First-principles data

r2SCAN predicts that the interstitial H-H pair in molybdenum (Im-3m) (pair at 2.20 Å in a cell of 108 lattice sites, bridged by 2 host atoms, 4 Mo in the first shell of each H) has a V_rel(pair) − ΣV_rel(isolated defects) of 0.0 Å³, a greatest distance moved by a host atom of 0.12 Å, a q_Bader(H) of -0.52 e and a minimum H-Mo distance of 1.85 Å.

r2SCAN gives the substitutional Co-P pair (both on Cu sites) in copper (Fm-3m) (108-site cell, d_pair = 2.44 Å, site-to-site distance 2.53 Å, 4 host neighbors in common) a V_rel(pair) − ΣV_rel(isolated defects) of -1.0 Å³, a greatest distance moved by a host atom of 0.04 Å, a q_Bader(Co) of 0.18 e, a minimum Co-Cu distance of 2.53 Å, a displacement of Co from the ideal lattice site of 0.05 Å and a q_Bader(P) of -0.57 e.